LDA gives Hf₂ZrS₆ (C2/m) (remark: doubtful) an effective mass of electrons of 0.54 m₀.

PBEsol predicts that BaSrZrTiO₆ (F4̄3m) has an effective mass of electrons of 0.58 m₀.

LDA gives Ba2ZrSi2O8 (P4bm) an effective mass of electrons of 0.51 m₀.

PBEsol gives In2Al3As3P2 (Imm2) an effective mass of electrons of 0.33 m₀.

PBE+D3(BJ) gives Al₅Ga₃Te₃Se₃S₂ (Pm) an effective mass of electrons of 0.48 m₀.

SCAN predicts that a sheet of Ga2TeSe (P63mc) (3 layers) (remark: doubtful) has an effective mass of electrons of 0.16 m₀.

PBE gives Mg₂GeSiO₆ (R3) an effective mass of electrons of 0.39 m₀.

PBEsol predicts that In2Sc2GaAlN6 (Cm) has an effective mass of electrons of 0.28 m₀.

revTPSS gives MgZnLa4O8 (Cmmm) an effective mass of electrons of 0.53 m₀.

LDA gives SnGeSi₆O₁₆ (C2/m) an effective mass of electrons of 0.45 m₀.

rVV10 gives MoSeTe (Pnma) (remark: doubtful) an effective mass of electrons of 0.59 m₀.

WC gives LaSiGeNbO8 (I-4m2) (remark: doubtful) an effective mass of electrons of 5.71 m₀.

In the lab, BaO (phase not stated) shows an electron mass of 0.86 m_e (500 to 700 K, polaron, Hall mobility). PBE+D3(BJ) gives NaCl-type BaO an effective mass of electrons of 0.48 m₀.

In the lab, Sb2Se3 (Pnma) shows an electron mass of 2.2 m_e. PBE+D3 gives Sb2Se3 (Pnma) (remark: doubtful) an effective mass of electrons of 0.16 m₀.

PBE+D3(BJ) predicts that a 2D form of 4H-GaSe (number of layers: 3) has an effective mass of electrons of 0.13 m₀.

PBE predicts that B₂NP (R3m) has an effective mass of electrons of 0.41 m₀.

PBE predicts that CdHgZn2S4 (P3m1) has an effective mass of electrons of 0.10 m₀.

PBE+D3(BJ) predicts that Sn4S3Se5 (Pm) has an effective mass of electrons of 0.29 m₀.

PBEsol predicts that Sc₄AlInN₆ (C2/m) has an effective mass of electrons of 0.40 m₀.

Experiment gives MoS2 (P63/mmc) an electron mass of 0.85 m_e (approximate, electron-doped surface layer, density of order 1e13 cm-2, ARPES). LDA predicts that 3R-MoS2 (R3m) has an effective mass of electrons of 0.64 m₀.

PBEsol gives Hf₂CoCuGe₂ (R3m) an effective mass of electrons of 0.48 m₀.

LDA gives BaCaRe2H18 (P-3m1) an effective mass of electrons of 1.59 m₀.

PBE+D3(BJ) gives Al₆Ga₂P₇Sb (Cm) (remark: doubtful) an effective mass of electrons of 0.40 m₀.

r2SCAN+D3(BJ) predicts that In3Ga3Al2As8 (Pm) has an effective mass of electrons of 0.07 m₀.